Simulation summary

Compound  Case  Method  Remark  Core-level Hf 4f binding-energy shift (relative to the mean line 3 to 5.5 Å from the metal in the monoclinic HfO2(010) without the defect) [eV]  Initial-state part of the Hf 4f shift (relative to the mean line 3 to 5.5 Å from the metal in the monoclinic HfO2(010) without the defect) [eV]  Final-state (screening) part of the Hf 4f shift (relative to the mean line 3 to 5.5 Å from the metal in the monoclinic HfO2(010) without the defect) [eV]
monoclinic HfO2(010) between Mo(110) electrodes with 5.6 more O per nm²  Hf atom (bonded to 1 H at 1.98 Å and 6 O at 2.06 to 2.29 Å; bonded to the added H; 2.7 Å into the monoclinic HfO2(010) from the electrode's outer plane) at interstitial H (1.6 Å into the monoclinic HfO2(010) from the electrode's outer plane) in a stack  PBEsol ΔSCF on r²SCAN geometries  atoms' shifts narrowly missed their lab check; one small model of the interface; the shift's zero is unsure by a few tenths of an eV; the frozen core made Hf's shifts 21% too large in test molecules  -0.63  -0.26  -0.37